Calculated properties

According to ωB97M-V/SMD//B3LYP-D4 with no outer waters, Cu(C$_{6}$H$_{5}$N$_{3}$)(H$_{2}$O)$_{2}$+ + C$_{6}$H$_{5}$N$_{3}$ = Cu(C$_{6}$H$_{5}$N$_{3}$)$_{2}$(H$_{2}$O)+ + H$_{2}$O (aqueous) (ligand, in any protonation state: benzotriazole) (remark: this method missed its lab check; the method's mean absolute error on like measurements is 9.3 log units) has a log10 K$_{assoc}$ at T = 25 °C of 1.7 and a standard Gibbs free energy of reaction at 25 °C of -9.7 kJ mol⁻¹.
At the optB88-vdW on rev-vdW-DF2 geometries level, an ordered monolayer of the phosphonic acid C11H25O4P (R-PO(OH)2 → RPO3H* + H*, R = 11-hydroxyundecyl, H* on a surface anion) on pristine GaN(10$\bar{1}$0) (3.04 molecules per square nanometre, with 1 in the computational cell) (remark: not checked against measurements; protons moved, so the layer isn't quite the equation's product) shows a ΔE$_{rxn}$ per molecule (vs uncoated surface + gas, negative if favourable) of -6.57 eV.
According to HSE06 at r²SCAN's lattice, an O$_\text{i}$-F$_\text{i}$ pair in zinc-blende SiGe (an ordered alloy, charge +1, Cs symmetry, local vibrational mode: the highest of 5, mainly a stretch of Si-O) has a harmonic vibrational frequency (64-site supercell, single k-point) of 985 1/cm.
According to HSE, a v$_\text{Ge}$-Sb$_\text{Ge}$ pair in diamond-cubic Ge [Fd$\bar{3}$m] (at the measured lattice, charge -2, spin 1/2, about Cs symmetry, nucleus: Ge with 4 Ge at 2.46 to 2.53 Å, 2.53 Å from the atom with the most spin, mean of 2 alike) (remark: probably depends on the cell's size; the isotropic part lacks core polarization) has an a$_{iso}$(⁷³Ge) of -22.2 MHz and a uniaxial part (A∥ − A$_{iso}$)/2 of the Ge-73 hyperfine tensor of -3.40 MHz.
At the r²SCAN+rVV10 level, the reaction NiCl2* + TMEDA(g) → NiCl2(TMEDA)* (TMEDA = tetramethylethylenediamine) at the added Ni atom (originally bonded to 3 Ni) on adatom-bearing Ni(111) (surface area of 1.30 nm² per cell) (remark: not checked against measurements; a state may be metastable) shows a reaction energy for uptake of the ligand of -1.97 eV.
At the HSE level, a S$_\text{O}$-Ge$_\text{Si}$ pair in quartz (SiO$_{2}$) [P3$_{2}$21] (charge +1, spin 1/2, about C1 symmetry, nucleus: O with 2 Si at 1.62 Å, 2.88 Å from the atom with the most spin) shows a principal component of A(¹⁷O) with the smallest absolute value of -7.03 MHz, a principal component of A(¹⁷O) with the second-largest magnitude of -7.11 MHz, an oxygen-17 hyperfine interaction tensor eigenvalue farthest from zero of -21.1 MHz and a core contribution to the ¹⁷O Fermi contact term of 3.53 MHz.
At the r²SCAN level, Zn$_{2}$SnO$_{4}$ (P$_{4122}$) doped to 1.5×10²¹ cm⁻³ with W on the Sn sublattice (12.5% of sites) (periodic neutral impurities, r2SCAN lattice of the undoped host, spin-orbit coupling neglected) (remark: not checked against measurements; one dopant per cell can't show mixed charge states; dopant states pin the Fermi level, so the carrier count is an estimate) shows a n/N$_{D}$ of 0.20.
At the GGA-PBEsol level, Sc solute at the Σ9 (114)[1$\bar{1}$0] STGB in bcc Mo (boundary loaded with 1.19 solute atoms per nm²) (remark: the same calculation in r2SCAN missed its lab check) shows a minimum segregation energy over all sites, relative to the most stable bulk Mo site (negative if bound) of -1.26 eV.
At the r²SCAN level, Si incorporated on an interfacial Ru lattice site in a commensurate RuAl(110)/Ti(0001) heterostructure (substituting on the most compressed Ru site, solute coverage 1 atom/1.26 nm², coincidence of 10:18 surface cells, twist angle 5.3°, in-plane strain in Ti of -2.2% and -4.2%) (remark: not checked against measurements; an idealized interface, with no sites tried inside the Ti) shows a segregation energy relative to a substitutional site in bulk RuAl (negative = favorable segregation) of 0.18 eV.
At the r²SCAN with semicore states level, an In atom (bonded to 5 O at 2.03 to 2.18 Å) in In$_{2}$O$_{3}$ in the amorphous state (sample 6, generated by quenching, no defect introduced) (remark: such values missed their lab check, which had only other elements; a learned potential made the glass) shows a C_Q (e²qQ/h) of ¹¹⁵In of 100 MHz.
At the PBEsol ΔSCF on r²SCAN+rVV10 geometries level, a Si atom (bonded to 2 H and 2 N, and to N of the surface) of intact adsorbed SiH2(NHtBu)2 on bare (0001) β-Si$_{3}$N$_{4}$ (coverage = 0.67/nm2) (remark: its lab check passed, but had no case like this; the surface is metastable, as it has a lower form; partly dissociated, with a bond stretched by over 18%; at best metastable, as a reacted form is lower) shows a Si 2p3/2 binding energy (referenced to the vacuum level of the adsorbate-free surface, calibrated to one measured line) of 106.60 eV and a ΔE$_{B}$(Si 2p3/2) relative to the substrate line of -0.12 eV.
At the HSE06 on r²SCAN geometries level, interstitial Zn at the As core of the vacancy-type Frank partial dislocation in GaAs [F$\bar{4}$3m] (Burgers vector b = 1/3⟨111⟩, dislocation line ∥ ⟨110⟩, stacking fault plane (111), most stable core found, defect spacing along the line 16.0 Å) (remark: not checked against measurements) shows a most stable charge state at the dislocation core with the Fermi level at mid-gap of 0.00 e, a thermodynamically stable defect charge state in bulk, midgap Fermi level of 2 e, an ε(+2/0) − E$_{VBM}$,bulk at the core of 0.53 eV, an ε(0/-2) − E$_{VBM}$,bulk at the core of 0.99 eV and a Fermi level above the bulk VBM at which the defect in the bulk changes between charge states +2 and 0 of 0.78 eV.
At the r²SCAN with semicore states level, an In atom (bonded to 5 O at 2.08 to 2.25 Å) in amorphous In-Ga mixed oxide with a molar In-to-Ga ratio of 3:1 (sample 7, generated by quenching, no defect introduced) (remark: such values missed their lab check, which had only other elements; a learned potential made the glass) shows a C_Q (e²qQ/h) of ¹¹⁵In of 346 MHz.
At the r²SCAN level, the Li$_\text{Ir}$ defect in IrSi [Pnma] (chemical potentials bounded by the elemental phases or spontaneous vacancy formation, competing compounds not considered) (remark: not checked against measurements) shows a heat of solution of bulk lithium at the Ir-rich limit of 0.49 eV and a heat of solution of bulk lithium at the Si-rich limit of -0.97 eV.
According to DD-r²SCAN, W on Hf's site next to interstitial H in HfZrO4 [Pc] (net spin 0 μB at charge +3 and 1 μB at charge +2) (remark: the pair isn't bound at some charges; the host also self-traps holes; such values missed their lab check) has an emission bandwidth at 0 K for hole capture by a center of charge +2 of 0.53 eV.
At the HSE06-D3(BJ)//r²SCAN+rVV10 level, the reaction O-H* + MgCp2 → O-Mg(C5H5)* + CpH (first ligand exchange) on hydroxylated monoclinic HfO2(-111), with 2.3 terminal OH and 2.3 bridging OH per nm² (1.31 nm² cell) shows a computed thin-slab E$_{g}$ including surface states prior to reaction of 5.93 eV, an ε$_{HOMO}$ of the starting slab relative to the vacuum level of -7.75 eV and a lowest unoccupied orbital energy of the unreacted slab on the vacuum scale of -1.82 eV.
According to rev-vdW-DF2, Mo(PF$_{3}$)$_{4}$* → Mo(PF$_{3}$)$_{3}$* + PF$_{3}$* on Si-terminated Mo$_{5}$Si$_{3}$(110) (remark: this method puts whole depositions too far uphill) has a reaction energy for separately adsorbed reactants and products of -1.01 eV.
According to ωB97X-D3(BJ), the gas-phase protonolysis TS for MoOCl$_{2}$F$_{2}$ + HF → MoOClF$_{3}$ + HCl (S = 0 pathway) has an unsigned imaginary frequency ν$_{i}$ of 468 1/cm and a q$_{Hirshfeld}$ (first reactant fragment) of 0.04 e.
At the BEEF-vdW on rev-vdW-DF2 geometries level, an ordered monolayer of the alkene C13H24 (Si-H* + R-CH=CH2 → Si-CH2CH2R*, R = undec-10-enyl) on H-terminated Si(111) (one H per surface Si atom) (3.13 molecules per square nanometre, with 2 in the computational cell) (remark: not checked against measurements) shows a ΔE$_{rxn}$ per molecule (vs uncoated surface + gas, negative if favourable) of -1.83 eV.
According to PBEsol ΔSCF on r²SCAN+rVV10 geometries, a C atom (in C4H12NSi; bonded to 3 H and C; one of 2 alike) of the adsorbed product of the step O-H* + SiH2(NEt2)2 → O-SiH2(NEt2)* + HNEt2 on hydroxylated w-ZnO(10$\bar{1}$0), 3.0 OH_t + 3.0 OH_b + 3.0 H$_{2}$O per nm² (coverage = 0.75/nm2) (remark: its lab check passed, but had no case like this; the product may have lower forms) has a C 1s binding energy (referenced to the vacuum level of the adsorbate-free surface, calibrated to one measured line) of 289.35 eV.
According to r²SCAN, wurtzite Al$_{0.75}$Sc$_{0.25}$N alloyed with Si at 8.33% of the metal sites and C at 8.33% of the non-metal sites (unstressed, one Al$_{32}$Sc$_{12}$Si$_{4}$C$_{4}$N$_{44}$ SQS, uniform polarity inversion across the flat-layer hexagonal state) (remark: not checked against measurements) has an energy barrier to polarisation reversal, ΔE$_{b}$ of 181.5 meV per formula unit, an energy of the switched state referenced to the as-built state, dopants staying on the same sites of 46.0 meV per formula unit and a P$_{s}$ along c (ΔP/2) of 118.6 μC/cm2.
According to LC-ωPBE-D3(BJ)/SMD//B3LYP-D4, the aqueous cleavage of the Si-O bond of Si(OH)F2-OH by water (helped by H3PO4) (3 further explicit waters, etchant at 1 mol/L, associative path) (remark: this method missed its lab check) has a ΔG‡ at 25 °C (maximum rise in G from the reactants or any prior minimum) of 40.9 kJ mol⁻¹ and a log10 of the reaction rate per bond in 1/s from the Eyring equation at 25 °C with 1 M etchant of 5.6.
At the r²SCAN level, the K$_\text{Al}$ defect in Al$_{7}$BN$_{8}$ [Cm] (chemically ordered alloy, 4b site, 4 N neighbors, mean bond length 1.90 Å) (remark: this charge state isn't settled) shows a closest potassium–nitrogen distance, charge state +4 of 2.43 Å, an off-centre displacement of the K atom at charge +4 of 1.83 Å, a closest potassium–nitrogen distance, charge state +3 of 2.52 Å, an off-centre displacement of the K atom at charge +3 of 1.57 Å, a closest potassium–nitrogen distance, charge state -1 of 2.28 Å and an off-centre displacement of the K atom at charge -1 of 0.36 Å.
According to r²SCAN, WC [P-6m2] (WC-type structure, in uniaxial strain normal to (0001), lateral lattice held) (remark: past the first instability in r2SCAN) has a volumetric strain at a tensile strain of 33% of 33.0 %.
According to a mean-field microkinetic model on rev-vdW-DF2 (worse than guessing on published processes), RhSi thermal ALD with sequential [RhCl(PF3)2]2 and Si2H6 pulses on Si-terminated RhSi(011) (MnP-type cell with b < a < c) (doses: 10 Pa for 2 s then 100 Pa for 10 s, with 5 s purges) (remark: this model missed its lab check; growth from the precursor alone may be false; some by-products' volatility is assumed; saturation is unsure, as dense layers rebuild the surface; self-limited growth, with solid SiP favoured; not yet steady) has a net areal density of Rh atoms added per cycle at 300 °C of 2.0 atoms/nm² and a net areal density of Si atoms added per cycle at 300 °C of 2.7 atoms/nm².
According to r²SCAN, interstitial O in amorphous In-Ga-Zn oxide (In:Ga:Zn = 5:1:6) (at a site where it rests at charge 0 as a peroxide ion, with O bonded to In at 2.17 Å, Zn at 2.21 Å, In at 2.55 Å, and O bonded to In at 2.13 Å, In at 2.38 Å, In at 2.41 Å) (remark: a learned potential made the glass; not checked against measurements, and a related check on crystals missed; one site in one model) has a charge-state transition level (2−/0) referenced to the VBM of 0.29 eV.
According to r²SCAN, an In atom (with a share of the trapped electrons; neighbours O at 2.19, 2.20 and 2.21 Å; nearest metal Zn at 2.75 Å; 4.07 Å from the defect) at interstitial H (charge -1; as a hydroxyl; nearest metals Zn at 2.6 Å, In at 2.6 Å, Ga at 2.6 Å, Zn at 2.6 Å and Ga at 2.7 Å) in amorphous indium gallium zinc oxide with an atomic ratio of In:Ga:Zn = 5:1:3 (remark: such values missed their lab check, which had only other elements; a learned potential made the glass; it may ionize in a larger cell; metals trap two of the electrons, and in HSE06 such forms are almost never as stable as charge +1; includes a lasting rearrangement of the glass) has a C_Q (e²qQ/h) of ¹¹⁵In of -364 MHz and a quadrupolar asymmetry of 0.40.
At the rev-vdW-DF2 level, H-precovered (19.2 nm⁻²), Al-terminated θ-CuAl$_{2}$(001) with adsorbed HI (in-plane cell area 1.46 nm²) (remark: the surface itself rearranges) shows a length of the I–H bond in the adsorbed state of 1.63 Å.
According to harmonic transition-state theory on RPBE//rev-vdW-DF2, AlCl3* → AlCl2* + Cl* on Al/Sc-terminated Al3Sc(111) with 4.3 preadsorbed N(CH3)2 per nm² (A = 1.16 nm²) (remark: the layer rearranges into a higher form than its reference, and a lower one may exist; the saddle has no imaginary mode on a rigid slab; the surface itself rearranges; may be too fast, as any rise to the separated fragments isn't counted; the reactant is unbound in this method, so this means little) has a log10(k$_{1}$/s⁻¹), forward step, T = 200 °C of 4.9, a log10(k$_{1}$/s⁻¹), forward step, T = 300 °C of 6.1 and a log10(k$_{1}$/s⁻¹), forward step, T = 400 °C of 6.9.
According to harmonic transition-state theory on r²SCAN+rVV10//rev-vdW-DF2, the reaction IrCl3* → IrCl2* + Cl* on Ir(111) precovered with 9.7 O per nm² (1.03 nm² cell) (remark: the same calculation in rev-vdW-DF2 missed its lab check on clean surfaces' barriers; the layer rearranges into a higher form than its reference, and a lower one may exist; the search may have missed a lower arrangement of the layer; may be too fast, as any rise to the separated fragments isn't counted) has a log10(k$_{1}$/s⁻¹), forward step, T = 200 °C of 8.1, a log10(k$_{1}$/s⁻¹), forward step, T = 300 °C of 9.0, a log10(k$_{1}$/s⁻¹), forward step, T = 400 °C of 9.7 and a log10 of the reactive sticking coefficient at 300 °C, neglecting site blocking by the layer of 0.0.
According to r²SCAN with semicore states, an O atom (bonded to 1 In, 1 Ga and 1 Zn at 1.80 to 2.39 Å) in amorphous indium gallium zinc oxide with an atomic ratio of In:Ga:Zn = 1:4:1 (sample 8, generated by quenching, no defect introduced) (remark: such values missed their lab check; a learned potential made the glass; the sign means little, as η is near 1) has a ¹⁷O quadrupole coupling constant (C_Q) of 5.21 MHz.
At the CCSD(T)//ωB97X-D3(BJ) level, gaseous GeF4(OH2) (name: aquatetrafluorogermanium) (remark: not checked against measurements) shows a vertical IP of 14.25 eV, a VEA of 0.20 eV, an EA_ad (anion is a loosely bound fragment complex) of 1.46 eV and a vertical detachment energy (VDE) of the anion as a loosely bound fragment complex of 4.18 eV.